Compound & Symmetry & Functional & Density of states N(E) averaged over approximately E_F ± 0.2 eV [states/eV per atom] & Mean Fermi speed [10⁵ m/s] \\
\hline
PdNi2In intermetallic & I-4m2 & rMS-RPBEl & 1.357 & 2.036 \\